Computed values

r²SCAN gives KNaCo₂O₄ (space group I-4) a magnetic moment of 0.00 Bohr magnetons per atom.
r²SCAN gives LaYO2Cl2 (space group Pmma) a magnetic moment of 0.00 Bohr magnetons per atom.
PBE gives TbCd₂ (space group P6/mmm) (remark: 4f moments left out) a magnetic moment of 0.00 Bohr magnetons per atom.
r²SCAN gives PIN (Pb₂InNbO₆) (space group R3) a magnetic moment of 0.00 Bohr magnetons per atom.
r2SCAN+rVV10 gives Cs₅V₂As₄ (space group I222) (remark: the magnetic order is undecided) a magnetic moment of 0.27 Bohr magnetons per atom.
r2SCAN+U gives strontium ferrate(VI) (SrFeO₄) (space group Pnma) a magnetic moment of 0.00 Bohr magnetons per atom.
r2SCAN+rVV10 predicts that Mn₃Cr₂S₈ (space group Imm2) has a magnetic moment of 0.54 Bohr magnetons per atom.
PBE gives Cu2CoSnS4 (space group I-42m) a magnetic moment of 0.00 Bohr magnetons per atom.
PBE gives zinc telluride (ZnTe) (space group R3c) a magnetic moment of 0.00 Bohr magnetons per atom.
PBE gives EuTa₂O₆ (space group C2/m) a magnetic moment of 0.78 Bohr magnetons per atom.
PBE predicts that lead(II) metasilicate (PbSiO₃) (space group Pnma) has a magnetic moment of 0.00 Bohr magnetons per atom.
r2SCAN+rVV10 gives CoTiTe₂ (space group Cmce) (remark: the magnetic order is undecided) a magnetic moment of 0.00 Bohr magnetons per atom.
r²SCAN gives ScRhB₂ (space group Pnma) a magnetic moment of 0.00 Bohr magnetons per atom.
PBE predicts that magnesium hexafluorostannate (MgSnF₆) (space group R-3) has a magnetic moment of 0.00 Bohr magnetons per atom.
r²SCAN predicts that Sr2MnSiF2 (space group P63/mmc) has a magnetic moment of 0.00 Bohr magnetons per atom.
PBE predicts that NaCdAs (space group P4/nmm) has a magnetic moment of 0.00 Bohr magnetons per atom.
PBE predicts that Cs3Cd2Cl7 (space group I4/mmm) has a magnetic moment of 0.00 Bohr magnetons per atom.
r²SCAN predicts that NaCaAgC₄ (space group R3m) has a magnetic moment of 0.00 Bohr magnetons per atom.
r²SCAN predicts that LiMn₂CuP₂ (space group P-4m2) has a magnetic moment of 0.00 Bohr magnetons per atom.
r2SCAN+rVV10 gives Rb₂CuTaSe₄ (space group F222) a magnetic moment of 0.00 Bohr magnetons per atom.
r²SCAN gives K4CaU3O12 (space group Im-3m) a magnetic moment of 0.00 Bohr magnetons per atom.
r²SCAN predicts that Tl₂Hg₆Te₇ (space group P4₂nm) has a magnetic moment of 0.00 Bohr magnetons per atom.
optB86b-vdW gives PaAg₂ (space group R-3m) a magnetic moment of 0.00 Bohr magnetons per atom.
PBE predicts that CrFeB₈ (space group P2₁) has a magnetic moment of 0.00 Bohr magnetons per atom.
BEEF-vdW predicts that ThNiP (space group I41md) has a magnetic moment of 0.00 Bohr magnetons per atom.
r²SCAN gives CeFe₄Ni₈ (space group I4/mmm) a magnetic moment of 1.16 Bohr magnetons per atom.
r²SCAN gives PdIn₂S₄ (space group I4/m) a magnetic moment of 0.00 Bohr magnetons per atom.
r2SCAN+rVV10 gives antiperovskite Sr3SbN (space group Pm-3m) a magnetic moment of 0.00 Bohr magnetons per atom.
r2SCAN+rVV10 gives NaLuCl4 (space group P2/c) a magnetic moment of 0.00 Bohr magnetons per atom.
PBE gives RbLiBeCl₄ (space group I-4) a magnetic moment of 0.00 Bohr magnetons per atom.
r²SCAN predicts that CaHgF₄ (space group P4/mmm) has a magnetic moment of 0.00 Bohr magnetons per atom.
r2SCAN+rVV10 predicts that K4Ra2SnAs4 (space group P63) has a magnetic moment of 0.00 Bohr magnetons per atom.